Computed values

With r²SCAN, we obtain for Zr₆Ir₇Al₁₆ (Fm3̄m) an elastic constant (C11) of 271 GPa, an elastic constant (C12) of 119 GPa and an elastic constant (C44) of 113 GPa.
With r²SCAN, we obtain for dicopper oxide (Fd3̄m) (remark: elastically unstable) an elastic constant (C11) of 57.9 GPa, an elastic constant (C12) of 58.9 GPa and an elastic constant (C44) of -1.5 GPa.
With r²SCAN, we obtain for BaCaCu₂Zn₂ (P3̄m1) an elastic constant (C11) of 68.2 GPa, an elastic constant (C12) of 40.6 GPa, an elastic constant (C13) of 39.0 GPa, an elastic constant (C33) of 39.2 GPa, an elastic constant (C44) of 9.1 GPa and an elastic constant (C14) of 1.0 GPa.
Calculations on YZrSe₃ (C2) with r2SCAN+rVV10 yield an elastic constant (C44) of 39.2 GPa, an elastic constant (C55) of 38.7 GPa, an elastic constant (C66) of 38.8 GPa, an elastic constant (C15) of -16.9 GPa, an elastic constant (C25) of 14.1 GPa and an elastic constant (C35) of -1.8 GPa.
Calculations on Sr₆Cr₂RuO₁₂ (P1̄) with r2SCAN+U yield an elastic constant (C24) of 7.4 GPa, an elastic constant (C25) of -2.8 GPa, an elastic constant (C26) of 0.4 GPa, an elastic constant (C34) of -6.1 GPa, an elastic constant (C35) of -1.4 GPa and an elastic constant (C36) of 1.2 GPa.
Calculations on ZrFe₃B₂ (P6/mmm) with r²SCAN yield an elastic constant (C11) of 328 GPa, an elastic constant (C12) of 76.4 GPa, an elastic constant (C13) of 149 GPa, an elastic constant (C33) of 287 GPa and an elastic constant (C44) of 114 GPa.
Calculations on Cu[B(OH)4]Cl (P4/n) with r²SCAN yield an elastic constant (C16) of -3.0 GPa.
Calculations on Nb₅Pt₃ (Cmmm) with r²SCAN yield an elastic constant (C11) of 245 GPa, an elastic constant (C12) of 208 GPa, an elastic constant (C13) of 211 GPa, an elastic constant (C22) of 312 GPa, an elastic constant (C23) of 146 GPa and an elastic constant (C33) of 310 GPa.
Calculations on Zr2Ni2InSb (I-42d) with r²SCAN yield an elastic constant (C11) of 251 GPa, an elastic constant (C12) of 69.0 GPa, an elastic constant (C13) of 69.9 GPa, an elastic constant (C33) of 246 GPa, an elastic constant (C44) of 69.7 GPa and an elastic constant (C66) of 70.3 GPa.
With r²SCAN, we obtain for Sc₃Zr₄Al (Immm) an elastic constant (C11) of 131 GPa, an elastic constant (C12) of 56.7 GPa, an elastic constant (C13) of 56.0 GPa, an elastic constant (C22) of 142 GPa, an elastic constant (C23) of 29.6 GPa and an elastic constant (C33) of 154 GPa.
With r²SCAN, we obtain for ScBe₅ (P6/mmm) an elastic constant (C11) of 232 GPa, an elastic constant (C12) of 62.2 GPa, an elastic constant (C13) of 32.2 GPa, an elastic constant (C33) of 281 GPa and an elastic constant (C44) of 140 GPa.
Calculations on MgPd₄Pt₂ (C2/m) with r²SCAN yield an elastic constant (C46) of 3.3 GPa.
With r²SCAN, we obtain for SrLa₈Ir₄ (C2/m) an elastic constant (C44) of 18.3 GPa, an elastic constant (C55) of 6.3 GPa, an elastic constant (C66) of 13.3 GPa, an elastic constant (C15) of 2.2 GPa, an elastic constant (C25) of 6.6 GPa and an elastic constant (C35) of 2.5 GPa.
Calculations on Nb6PdAu (Pm-3) with r²SCAN yield an elastic constant (C11) of 358 GPa, an elastic constant (C12) of 112 GPa and an elastic constant (C44) of 49.3 GPa.
With r2SCAN+rVV10, we obtain for CH6N8O5 (P21/m) an elastic constant (C11) of 60.3 GPa, an elastic constant (C12) of 2.8 GPa, an elastic constant (C13) of 28.7 GPa, an elastic constant (C22) of 27.8 GPa, an elastic constant (C23) of 4.5 GPa and an elastic constant (C33) of 61.7 GPa.
Calculations on Lu₂Ti₄O₁₁ (C2/c) with r²SCAN yield an elastic constant (C44) of 72.3 GPa, an elastic constant (C55) of 65.6 GPa, an elastic constant (C66) of 84.0 GPa, an elastic constant (C15) of -2.9 GPa, an elastic constant (C25) of -2.8 GPa and an elastic constant (C35) of -1.1 GPa.
Calculations on Sn2P2S6 (P21/c) with r²SCAN yield an elastic constant (C46) of -1.3 GPa.
With r²SCAN, we obtain for kesterite CZGS (I4̄) an elastic constant (C16) of -0.5 GPa.
With r²SCAN, we obtain for Ba₄CrPa₃O₁₂ (Im3̄m) an elastic constant (C11) of 246 GPa, an elastic constant (C12) of 77.1 GPa and an elastic constant (C44) of 54.8 GPa.
With r²SCAN, we obtain for Sc₂MgIn (Cmcm) an elastic constant (C11) of 87.7 GPa, an elastic constant (C12) of 59.2 GPa, an elastic constant (C13) of 43.0 GPa, an elastic constant (C22) of 116 GPa, an elastic constant (C23) of 18.9 GPa and an elastic constant (C33) of 125 GPa.
With r²SCAN, we obtain for La₃CuIn₃Ge₂ (P6̄2m) an elastic constant (C11) of 94.2 GPa, an elastic constant (C12) of 51.0 GPa, an elastic constant (C13) of 48.3 GPa, an elastic constant (C33) of 124 GPa and an elastic constant (C44) of 51.9 GPa.
With r²SCAN, we obtain for aluminum arsenide (P4₂/mnm) an elastic constant (C11) of 91.1 GPa, an elastic constant (C12) of 57.5 GPa, an elastic constant (C13) of 45.5 GPa, an elastic constant (C33) of 145 GPa, an elastic constant (C44) of 34.2 GPa and an elastic constant (C66) of 27.8 GPa.
With r²SCAN, we obtain for Ni₂Al₅ (C2/c) an elastic constant (C11) of 178 GPa, an elastic constant (C12) of 74.0 GPa, an elastic constant (C13) of 87.2 GPa, an elastic constant (C22) of 178 GPa, an elastic constant (C23) of 99.7 GPa and an elastic constant (C33) of 214 GPa.
With r²SCAN, we obtain for Fe₂Rh₂Pt₅ (Fmmm) an elastic constant (C44) of 120 GPa, an elastic constant (C55) of 136 GPa and an elastic constant (C66) of 123 GPa.
With r2SCAN+U, we obtain for Zn2Fe(PO4)2 (P-1) an elastic constant (C24) of -6.2 GPa, an elastic constant (C25) of -10.4 GPa, an elastic constant (C26) of -4.8 GPa, an elastic constant (C34) of 1.7 GPa, an elastic constant (C35) of -1.2 GPa and an elastic constant (C36) of -2.3 GPa.
Calculations on LaZnFeSnO₆ (Pc) with r2SCAN+U yield an elastic constant (C11) of 290 GPa, an elastic constant (C12) of 96.1 GPa, an elastic constant (C13) of 131 GPa, an elastic constant (C22) of 149 GPa, an elastic constant (C23) of 127 GPa and an elastic constant (C33) of 253 GPa.
With r²SCAN, we obtain for V3WIr4 (Cmmm) an elastic constant (C11) of 456 GPa, an elastic constant (C12) of 237 GPa, an elastic constant (C13) of 244 GPa, an elastic constant (C22) of 429 GPa, an elastic constant (C23) of 255 GPa and an elastic constant (C33) of 398 GPa.
With r²SCAN, we obtain for Sc2Pd2Al3 (C2/m) an elastic constant (C46) of -4.0 GPa.
Calculations on Ca3IrC4 (C2/m) with r²SCAN yield an elastic constant (C44) of 35.4 GPa, an elastic constant (C55) of 53.6 GPa, an elastic constant (C66) of 19.3 GPa, an elastic constant (C15) of -43.0 GPa, an elastic constant (C25) of 14.1 GPa and an elastic constant (C35) of 13.6 GPa.
Calculations on SrRu₂IrGa₄ (R3̄m) with r²SCAN yield an elastic constant (C11) of 230 GPa, an elastic constant (C12) of 97.8 GPa, an elastic constant (C13) of 52.8 GPa, an elastic constant (C33) of 136 GPa, an elastic constant (C44) of 51.9 GPa and an elastic constant (C14) of -23.8 GPa.
With r2SCAN+rVV10, we obtain for RbCdIrCl₆ (P312) an elastic constant (C11) of 42.6 GPa, an elastic constant (C12) of 22.9 GPa, an elastic constant (C13) of 15.2 GPa, an elastic constant (C33) of 21.1 GPa, an elastic constant (C44) of 9.3 GPa and an elastic constant (C15) of -4.4 GPa.
With r2SCAN+rVV10, we obtain for chromium ditelluride (Cmce) (remark: elastically unstable) an elastic constant (C44) of -4.0 GPa, an elastic constant (C55) of 16.2 GPa and an elastic constant (C66) of 21.0 GPa.